Simulation summary

(010)-oriented Y<sub>2</sub>GeAs surface (space group Cmcm, orthorhombic)
functional: DFT (r2SCAN)
E<sub>vac</sub> − E<sub>F</sub>: 3.8 eV

orthorhombic La<sub>2</sub>CoO<sub>4</sub> (space group Cmce, orthorhombic)
functional: HSE06 (on a learned potential's structures, which DFT didn't relax again where its forces were small, with any size correction from that potential's own relaxations, and in HSE06's lattice)
remark: here with no correction for the supercell's size
HSE06 migration energy for three-dimensional vacancy-mediated O diffusion: 1.12 eV

Fe-Co compound Fe<sub>2</sub>Co<sub>13</sub> (space group P-1, triclinic)
functional: DFT (r2SCAN)
shear modulus G: 81 GPa
Young's modulus: 214 GPa

yttrium bismuth indium sulfide Y<sub>12</sub>BiIn<sub>11</sub>S<sub>36</sub> (space group Pm, monoclinic)
functional: HSE06+D3
formation energy: -1.5 eV/atom

Ca<sub>3</sub>Cu<sub>12</sub>MgSn<sub>16</sub>O<sub>48</sub> (space group Fmm2, orthorhombic)
functional: hybrid DFT (HSE06)
formation energy: -1.5 eV/atom

lanthanum fluoride sulfide (space group P4/nmm, tetragonal)
functional: hybrid DFT (HSE06)
calculated smallest direct gap: 2.39 eV
experiment: optical gap = 3.0 eV (tetragonal, PbFCl type, diffuse reflectance)

PdCu6 (space group R-3m), (10-17) surface
functional: the study of adsorption in HSE06 (starting from r2SCAN's structures)
ΔE_H* (HSE06): -0.323 eV
HSE06 adsorption energy of CO: -1.20 eV
atomic hydrogen adsorption energy minus CO adsorption energy with the HSE06 hybrid functional: 0.87 eV

titanium tantalum carbide Ti<sub>5</sub>TaC<sub>3</sub> (space group C2/m, monoclinic)
functional: DFT (r2SCAN)
elongation of the equilibrium morphology: 1.13
Wulff shape flatness: 1.04
area-weighted mean surface energy from the Wulff construction: 2.66 J/m2
energy of formation of a 5 nm nanocrystal: -0.447 eV/atom
sphericity of the Wulff shape: 0.95